Computed values

Crystal & Symmetry & Theory & Result \\
\hline
Li2MgMnBr6 & R3, No. 146 & r2SCAN+U & electron eff. mass (ab plane) 3.4 m_e; m_e* along c 5.8 m_e \\
CsNaGe2 & P21/c, No. 14 & DFT (r2SCAN) & conduction-band effective mass 6° off the bc-plane normal 0.30 m_e; electron effective mass along a direction 6° from [001] 0.52 m_e; conduction-band effective mass along b 2.0 m_e \\
Sr3YFe2O8 & Cm, No. 8 & r2SCAN+U & conduction-band effective mass along b 0.16 m_e; m_e* along c 0.46 m_e \\
MgSbO2Br & P21/m, No. 11 & r2SCAN+rVV10 & conduction-band effective mass along b 0.67 m_e; electron effective mass m_e* at 8° to [10−1] 1.1 m_e; electron effective mass m_e* at 19° to [101] 6.3 m_e \\
Na2NiMn2O6 & C2/m, No. 12 & r2SCAN+U & electron effective mass m_e* at 13° to [10−1] 2.4 m_e; conduction-band effective mass along b 2.6 m_e; electron effective mass m_e* at 6° to [101] 5.0 m_e \\
In4Te3Se & Pmn21, No. 31 & r2SCAN+rVV10 & conduction-band effective mass along b 0.20 m_e; electron effective mass along the a axis 0.23 m_e; m_e* along c 1.0 m_e \\
Mn3Fe2O8 & C2/m, No. 12 & r2SCAN+U & electron effective mass m_e* at 23° from the (001) normal 1.4 m_e; conduction-band effective mass along b 1.4 m_e; effective electron mass m*_e (∥ [10−1]) 1.6 m_e \\
Ba2MnB6O12 & R-3 & r2SCAN+U & electron eff. mass (ab plane) 0.64 m_e; m_e* along c 0.41 m_e \\
NaDySe2 & R-3m, No. 166 & r2SCAN+rVV10 & electron eff. mass (ab plane) 0.43 m_e; m_e* along c 0.66 m_e \\
Sr3ZnAl4O10 & Pca21 & DFT (r2SCAN) & electron effective mass along the a axis 0.43 m_e; conduction-band effective mass along b 0.44 m_e; m_e* along c 0.44 m_e \\
DyMo2SbO9 & C2/c, No. 15 & DFT (r2SCAN) & electron effective mass m_e* at 10° to [10−1] 2.0 m_e; conduction-band effective mass along b 3.3 m_e; electron effective mass m_e* at 3° to [101] 3.4 m_e \\
VBrCl3 & P21/m, No. 11 & r2SCAN+U+rVV10 & electron effective mass m_e* at 10° to [101] 22 m_e; conduction-band effective mass along b 24 m_e; conduction-band effective mass 26° off the bc-plane normal 38 m_e \\
GeNb2O6 & Cc, No. 9 & DFT (r2SCAN) & conduction-band effective mass along b 2.2 m_e; electron effective mass m_e* at 10° from the (001) normal 2.4 m_e; electron effective mass at 10° from the a axis 6.7 m_e \\
Sr4AsNTe & Cmcm, No. 63 & r2SCAN+rVV10 & electron effective mass along the a axis 0.27 m_e; m_e* along c 0.27 m_e; conduction-band effective mass along b 0.86 m_e \\
Sr3AcRhO6 & R-3c, No. 167 & DFT (r2SCAN) & electron eff. mass (ab plane) 4.6 m_e; m_e* along c 2.8 m_e \\
CaIrF6·2H2O & P21/c, No. 14 & DFT (r2SCAN) & conduction-band effective mass along b 44 m_e \\